| compound | symmetry | case | method | remark | ω_max(Γ) [1/cm] |
|---|---|---|---|---|---|
| tetragonal Cd2PbSSeTe | I4mm, tetragonal | - | DFT-PBEsol | without LO-TO splitting | 167 |
| monoclinic Al2InGa2As5 | Cm, monoclinic | - | DFT-HSE06 | without LO-TO splitting | 364 |
| trigonal Zn2InSb2 | P-3m1, trigonal | - | DFT-PBEsol | without LO-TO splitting | 151 |
| Ba3SrAu2O4Br2 | Cm | on the lattice of Ba3SrAu2O4I2 | DFT-r2SCAN | without LO-TO splitting | 570 |
| rhombohedral SrBi2ZrO6 | R3, rhombohedral | under 4 GPa | DFT-r2SCAN | without LO-TO splitting | 634 |
| CaCd5As4 | P-3m1 | - | DFT-PBEsol | without LO-TO splitting | 190 |
| trigonal NiCu2 | P-3m1, trigonal | uniaxial strain ∥ [11-20]: +2.25% | vdW-DF2 | without LO-TO splitting | 226 |
| hexagonal La2PdCuGe2 | P-6m2, hexagonal | under uniaxial strain of +2.4% in the [1-100] direction, other dimensions fixed | SevenNet-0 (machine-learned potential) | without LO-TO splitting | 174 |
| cubic Hf4N | Pm-3m, cubic | uniaxial strain ∥ [001]: -0.75% | HSE03 | without LO-TO splitting | 495 |
| rhombohedral CsClF6 | R-3, rhombohedral | - | PET-MAD-S 1.6 (machine-learned potential) | without LO-TO splitting | 576 |
| orthorhombic MnNi5 | Cmmm, orthorhombic | - | HISS | doubtful; without LO-TO splitting | 268 |
| trigonal MgHgS2 | P3m1, trigonal | under uniaxial strain of +2.25% in the [1-100] direction, other dimensions fixed | PET-OMAD-S (machine-learned potential) | without LO-TO splitting | 337 |